Al5 In1 P6 (C222, No. 21) by PBEsol → static dielectric constant 11
ZnCd4In2S8 (I-4m2) by r2SCAN → static dielectric constant 9
Cd2 Mg2 S1 Se3 (P3m1, No. 156), +1% equibiaxial strain in (11-20) by r2SCAN → static dielectric constant 8
Ag2 Mg1 S4 Si1 (I-42m, No. 121) by PBEsol → static dielectric constant 9
In1 N2 Sc1 (P3m1, No. 156) by PBEsol → static dielectric constant 13
Al1 In2 N4 Sc1 (Cmmm, No. 65) by PBEsol (remark: doubtful) → static dielectric constant 80
Ge1 Mg2 O6 Ti1 (C2/m, No. 12), lattice fixed to that of Mg2SiGeO6 by PBEsol (remark: doubtful: two programs disagree under PBEsol) → static dielectric constant 93
Cd2 Mg2 S3 Se1 (Pmm2, No. 25) by r2SCAN+D4 → static dielectric constant 8
zinc-blende AlAs (F-43m) by PBEsol → static dielectric constant 12 [lab value: static permittivity 10.1 (zincblende, 298 K)]
Cs1 K1 Li2 Se4 Zr1 (P2, No. 3), -3% strain applied along the [100] axis by r2SCAN → static dielectric constant 10
O8 Sr2 Zr3 (C2/m, No. 12) by PBEsol → static dielectric constant 17
Mg3 Se2 Te2 Zn1 (C2, No. 5) by PBEsol → static dielectric constant 9
Ba2BiTaO6 (C2/m), -2% uniaxial strain along [001] by r2SCAN → static dielectric constant 101
Cl5 Cs2 Ge1 I1 (I4mm, No. 107) by PBEsol (remark: doubtful) → static dielectric constant 8
CsInW2O8 (P-3m1), -2% biaxial strain in the (10-10) plane by r2SCAN → static dielectric constant 5
Ba1 N2 Sr4 Te2 (C2/m, No. 12) by r2SCAN+D3(BJ) (remark: doubtful) → static dielectric constant 18